DFT results

TlCdSbBr6 (P312) was studied in r2SCAN+rVV10, where its mean electron effective mass equals 0.96 m_e.
Ga-site Zn (Zn$_{Ga}$) (site 2 of 2) in tetragonal Fe4 Ga3 V1 (I4/mmm) (1-in-15 replacement) was studied in GGA-PBEsol, where its substitution energy equals 0.7 eV.
Within r2SCAN+SOC, the (110) surface of ZnSnBi2 (I-42d) (9.1 Å film) is found to have a density of states within about 0.2 eV of the Fermi level of 0.136 states/eV per atom.
Within HSE, a neutral vacant Ti site (Va$_{Ti}$) in triclinic C6 Ti2 V3 Zr1 (P-1) (supercell size: 24 atoms) is found to have a density of states within about 0.4 eV of the Fermi level of 0.220 states/eV per atom.
Mo-site vanadium (4-fold site) in rhombohedral Co1 Mo1 Ru1 Si3 (R3m) (1-in-6 replacement) was studied in HSEsol, where its density of states within about 0.4 eV of the Fermi level equals 0.240 states/eV per atom.
Within LDA, a wurtzite BP(10-10) slab (8.3 Å slab) (remark: doubtful: it includes the strain energy of another functional's geometry) is found to have a surface energy of 1.8 J/m2.
Within GGA-PBEsol, a rhombohedral As2 Be1 K2 Rb2(11-20) slab (R-3m) (11.4 Å slab) is found to have an ionization energy of 2.6 eV.
Within r2SCANh, the neutral Sc self-interstitial (Sc$_{i}$) in cubic Ba2 O6 Ru1 Sc1 (Fm-3m) (supercell size: 30 atoms) (remark: not the ground state) is found to have a theoretical gap between filled and empty levels of 0.639 eV, a net spin moment of the cell of 6 μB and a largest spin moment on one atom of 1.738 μB.
Within LDA, Bi-site Sb (Sb$_{Bi}$) (site 2 of 4) in monoclinic Bi4 Ge1 S7 (Cm) (1-in-12 replacement) (remark: doubtful: it includes the strain energy of another functional's geometry) is found to have a substitution energy of 0.3 eV.
Within TPSS, the neutral Sn self-interstitial (Sn$_{i}$) in monoclinic Ag2 Cd1 S2 Se2 Sn1 (C2) (32-atom cell, chemical potentials of the pure elements) (remark: doubtful: it includes the strain energy of another functional's geometry) is found to have a formation energy of 0.8 eV.
Within HSE12s, the (100) surface of WMo (P4/nmm) (8.9 Å film) is found to have a work function of 4.8 eV.
Within r²SCAN, Ge-site Se (Se$_{Ge}$) in chalcopyrite ZnGeAs$_{2}$ (1-in-8 replacement) is found to have a substitution energy of 2.0 eV.
Within HSE06+D3, a two-dimensional structure of rhombohedral Ca2 Cl2 S1 (R-3m) (1 layer thick) is found to have a mean distance to the nearest neighbour of 2.761 Å, a height between the outermost atoms of 6.120 Å and a lattice constant a of 4.056 Å.
orthorhombic Ca1 N3 Ti2 (Immm) was studied in GGA-PBEsol (remark: without LO-TO splitting), where its highest zone-center phonon frequency equals 685 cm-1.
Within r²SCAN, the (10-11) surface of Ti7Co6 (R-3m) (4.2 Å film) (remark: doubtful) is found to have a work function of 3.9 eV.
Within vdW-DF-C09, an orthorhombic Au3 K1 Sn3(100) slab (Pmmn) (4.7 Å slab) (remark: doubtful: it includes the strain energy of another functional's geometry) is found to have a surface energy of 0.8 J/m2.
Within r2SCAN+D3(BJ)-ATM+SOC, hexagonal La6 Rh1 Sn2 (P-62m) (remark: doubtful: it includes the strain energy of another functional's geometry) is found to have a formation energy of -0.7 eV/atom.
tetragonal Al1 Si1 Ta4 (I422) was studied in GGA-PBEsol, where its density of states within about 0.2 eV of the Fermi level equals 0.616 states/eV per atom, its shear modulus (Hill average) equals 120.8 GPa, its Young's modulus (Hill average) equals 303.6 GPa, its elastic constant C11 equals 326.0 GPa, its elastic constant C12 equals 171.1 GPa and its elastic constant C13 equals 128.1 GPa.
Within HISS, a neutral Rh vacancy (site 3 of 3) in La2Rh4AuAs3 (P-4m2) (30-atom cell) is found to have a density of states within about 0.4 eV of the Fermi level of 0.348 states/eV per atom.
The (100) surface of PtNi6Zn2 (C2/m) (7.6 Å film) was studied in HSE (remark: doubtful: it includes the strain energy of another functional's geometry), where its surface energy equals 1.3 J/m2.
tetragonal Ba1 In2 Te4 (P4/nbm) was studied in r2SCAN+D3(BJ)-ATM, where its theoretical smallest direct gap equals 1.248 eV.
a monoclinic Ba1 Br2 O6(110) slab (C2/c) (12.3 Å slab) was studied in GGA-PBEsol, where its electron affinity equals 2.6 eV.
A neutral vacant Hf site (Vac$_{Hf}$) in orthorhombic Al1 Hf1 N1 Ti2 (Cmcm) (supercell size: 30 atoms) was studied in r²SCAN, where its largest shift of a host atom equals 0.100 Å.
Se-site As (As$_{Se}$) in 2H-NbSe$_{2}$ (1-in-16 replacement) was studied in r2SCAN+D3(BJ) (remark: doubtful: the cells may differ in a second way, such as a distortion that only some of them made, so their differences needn't come from the stated change), where its density of states within about 0.4 eV of the Fermi level equals 0.661 states/eV per atom.